Calculated properties

Formula  Symmetry  Functional  Result
ErHgSn  F-43m, No. 216  SevenNet-0 (machine-learned potential)  arithmetic mean of the Voigt and Reuss shear moduli 4.69 GPa; Hill Young's modulus E_H 13.73 GPa; second-order elastic constant C11 66.16 GPa; second-order elastic constant C12 59.47 GPa; second-order elastic constant C44 5.89 GPa; polycrystalline Poisson's ratio ν (Hill average) 0.463
ordered Sn0.5Ge0.5S  R-3m, No. 166  DFT (PBEsol)  arithmetic mean of the Voigt and Reuss shear moduli 41.17 GPa; Hill Young's modulus E_H 102.2 GPa; second-order elastic constant C11 116.4 GPa; second-order elastic constant C12 28.43 GPa; second-order elastic constant C13 50.36 GPa; second-order elastic constant C33 103.3 GPa
LiZnN (lithium zinc nitride)  F-43m, No. 216  DFT (LDA)  arithmetic mean of the Voigt and Reuss shear moduli 101.6 GPa; Hill Young's modulus E_H 245.4 GPa; second-order elastic constant C11 315.0 GPa; second-order elastic constant C12 52.68 GPa; second-order elastic constant C44 85.56 GPa
Al5N4As  I-4  DFT (PBEsol)  arithmetic mean of the Voigt and Reuss shear moduli 86.31 GPa; Hill Young's modulus E_H 219.4 GPa; second-order elastic constant C11 248.4 GPa; second-order elastic constant C12 96.87 GPa; second-order elastic constant C13 126.1 GPa